| Compound | System | Method | V-N distance at the transition state (a bond that the reaction forms) [Å] | H-O distance at the transition state (a bond that the reaction forms) [Å] | H-Cl distance at the transition state (a bond that the reaction forms) [Å] | N-H distance at the transition state (a bond that the reaction breaks) [Å] | O-H distance at the transition state (a bond that the reaction breaks) [Å] | V-Cl distance at the transition state (a bond that the reaction breaks) [Å] |
|---|---|---|---|---|---|---|---|---|
| low-cristobalite SiO2(101) with 4.9 single silanol groups per square nanometre | reaction O-VOCl2* + NH3 → O-VOCl(NH2)* + HCl (co-reactant's ligand exchange; following O-H* + VOCl3 → O-VOCl2* + HCl; the grafted V is bonded to one O of the surface), 1.63 nm² cell | r2SCAN+rVV10 | 1.92 | 1.18 | 1.51 | 1.31 | 1.25 | 3.84 |